DFT results

t-HfO2 (P42/nmc) (film constrained in plane to the (111) net of the polar phase, biaxially strained by -1%, in its own energetically favored orientation) was studied in DFT-r2SCAN (remark: not checked against measurements; the atoms moved further after the cell was relaxed, which leaves some stress), where its mean optical permittivity equals 4.70.
a single Mo adatom on the Ta_0.75Ag_0.25 top layer of Ta(110) was studied in transition-state theory on RPBE with r2SCAN+rVV10's prefactor (remark: not checked against measurements; the added element's arrangement is assumed; the prefactor is assumed, and may be tenfold off), where its rate per path of exchange with a surface atom (25 °C) equals 210000 s⁻¹, its rate per path of exchange with a surface atom (100 °C) equals 6.7e+06 s⁻¹, its rate per path of exchange with a surface atom (250 °C) equals 3.5e+08 s⁻¹ and its rate per path of exchange with a surface atom (400 °C) equals 3.2e+09 s⁻¹.
An O atom (bonded to 1 In, 1 Ga and 1 Zn; 3.48 Å from the defect) at an O vacancy (charge +2; the missing O was bonded to 2 In and 1 Zn; nearest metals Zn at 2.8 Å, In at 2.9 Å, Zn at 3.2 Å, In at 3.3 Å and Ga at 3.6 Å) in amorphous InGaZnO4 of low density (5.53 g/cm³) was studied in HSE06 on r2SCAN geometries (remark: such values missed their lab check; a learned potential made the glass), where its quadrupole coupling C_Q of ¹⁷O equals 5.32 MHz.
A surface O atom (bonded to 3 Mo, and to Mo of the adsorbate; 0.1 Å above the adsorbate-free surface's top heavy atom) beside reacted MoF6 (split into F4Mo (on Mo and O) and 2 × F (on Mo)) on O-covered Mo(110) (0.50 ML, threefold sites, 2×1) (at a coverage of 0.89/nm²) was studied in r2SCAN ΔSCF on r2SCAN+rVV10 geometries (remark: its lab check passed, but had no case like this; other products may be lower), where its core-level O 1s binding energy (from the Fermi level, calibrated to one measured line) equals 530.95 eV.